Simulation summary

r²SCAN run on Mg8YAg4 [C2/m, No. 12], neutral magnesium monovacancy (14-fold site), 26-atom cell, μ_i = μ_i(pure element) finished: formation energy = 1.22 eV
HSE06 run on Mg2SnSiN4 [P222_1, No. 17], neutral silicon monovacancy, 32-atom cell, μ_i = μ_i(pure element) finished: formation energy = 11.40 eV
PBEsol run on Cd3Se2Te [I-4m2], neutral Cd interstitial, 30-atom cell, from the pure elements finished: formation energy = 1.93 eV
mBEEF run on Hf2PdNi3Al2 [P3m1], neutral Pd interstitial, 32-atom cell, from the pure elements (remark: doubtful: it includes the strain energy of another functional's geometry) finished: formation energy = -0.08 eV
r2SCAN+D3(BJ) run on Y3Sc2In3N8 [Cm, No. 8], neutral antisite yttrium on the indium sublattice (site 3 of 3), 32-atom cell, μ_i = μ_i(pure element) finished: formation energy = -3.92 eV
PET-OMat-S (machine-learned potential) run on La2Ir3NiP4 [P-4m2, No. 115], neutral iridium monovacancy (5-fold site), 40-atom cell, μ_i = μ_i(pure element) finished: formation energy = 1.95 eV
r2SCAN+rVV10 run on Na5InS4 [P21/m], neutral S interstitial, 40-atom cell, from the pure elements finished: formation energy = 0.58 eV
MACE-MPA-0 (machine-learned potential) run on CaY2In9 [P4/mmm, No. 123], neutral oxygen interstitial, 24-atom cell, μ_i = μ_i(pure element) finished: formation energy = -2.91 eV